- hexagonal NiWAs2 (No. 194): RPA@r2SCAN heat of formation -0.15 eV/atom
- tetragonal Ta2V2HfCr7Mo4 (No. 121): SevenNet-l3i5 (machine-learned potential) heat of formation -0.01 eV/atom
- rhombohedral Mg2ZrSiO6 (No. 146): TPSS heat of formation -2.95 eV/atom
- cubic Ba2RuZnO6 (No. 225): r²SCAN (remark: not the ground state) heat of formation -2.07 eV/atom
- hexagonal CsTaCl3 (No. 194): MACE-MPA-0 (machine-learned potential) heat of formation -1.30 eV/atom
- monoclinic Hf2ZrTiO8 (No. 12): SevenNet-l3i5 (machine-learned potential) heat of formation -3.33 eV/atom
- tetragonal Ba2TaPt4Si3 (No. 115): r²SCAN heat of formation -0.76 eV/atom
- cubic Ba2FeBiO6 (No. 225): LAK (remark: not the ground state; doubtful: it includes the strain energy of another functional's geometry) heat of formation -2.12 eV/atom
- triclinic Ag2BiGaSe4 (No. 2), P-1 ordered phase: WC (remark: doubtful: it includes the strain energy of another functional's geometry) heat of formation -0.29 eV/atom
- tetragonal Mg5Hf3 (No. 139): SOGGA11 heat of formation 0.19 eV/atom
- tetragonal U3Si2C2 (No. 139): MACE-MPA-0 (machine-learned potential) heat of formation -0.27 eV/atom
- orthorhombic Co5Mn3 (No. 25): PBEsol heat of formation 0.01 eV/atom
- monoclinic Hf4Mn2Fe3Co3 (No. 12): MACE-MPA-0 (machine-learned potential) heat of formation -0.35 eV/atom
- tetragonal Cd3BeS3Se (No. 123): HSE06 (remark: doubtful: it includes the strain energy of another functional's geometry) heat of formation -0.41 eV/atom
- tetragonal SnCd2HgS4 (No. 121): PET-OMat-S (machine-learned potential) heat of formation -0.39 eV/atom
- trigonal HfTaSnS6 (No. 156): r2SCAN+D3(BJ) heat of formation -1.21 eV/atom
- rhombohedral Cs6BiSbSe6 (No. 160): LDA heat of formation -0.94 eV/atom
- cubic Ni4CuIn (No. 216): LDA heat of formation 0.01 eV/atom
- Mn7Si (Fm-3m): PBEsol (remark: doubtful) heat of formation -0.10 eV/atom
- triclinic Ti2TaMoC3 (No. 2), ordered, space group P-1, 80% unlike pairs: r²SCAN heat of formation -0.75 eV/atom
- rhombohedral Ti2V3Mo (No. 166): SevenNet-0 (machine-learned potential) (remark: doubtful: it relaxed to a cell whose proportions differ from the given one's by over 8%) heat of formation -0.07 eV/atom
- rhombohedral Cu6S5Se (No. 160): PBEsol heat of formation -0.20 eV/atom
- tetragonal NbWCo8 (No. 83): r²SCAN heat of formation 0.05 eV/atom
- ZnCu2Al2S6 (P1): r²SCAN heat of formation -0.81 eV/atom